Computed values

We ran HSE on RuTi4 [I4/m, no. 87] and found that its cell volume per atom is 16.0 Å3/atom.

When Ir2Rh [I4/mmm, no. 139] is calculated with PET-OMat-S (machine-learned potential), the cell volume per atom is 14.4 Å3/atom.

We ran GGA-PBEsol on CGeNbZr [P-3m1, no. 164] (remark: without LO-TO splitting) and found that its highest optical phonon frequency at Γ is 623 cm-1.

When FIK [I4/mmm, no. 139] is calculated with HSE, the calculated E_gap is 2.19 eV.

We ran r²SCAN on Cs2O5P2S [Imm2, no. 44] and found that its cell volume per atom is 23.8 Å3/atom.

When Pt2ScZn [I4/mmm, no. 139] is calculated with GGA-PBEsol, the bulk modulus B_0 is 179 GPa.

We ran PBEsol+DMFT on CuO [P42/mmc, no. 131] (uniaxial strain ∥ [001]: +1.2%) and found that its maximum long-time d-shell magnetic moment in the paramagnetic phase is 0.832 Bohr magnetons and its maximum instantaneous local moment of a d shell is 0.937 Bohr magnetons.

When AgAuIn3Sn [Pmm2, no. 25] is calculated with GGA-PBEsol, the DOS within ~0.4 eV of E_F is 0.365 states/eV per atom and the highest phonon frequency at q = 0 for the cell used in the calculation is 151.4 cm-1.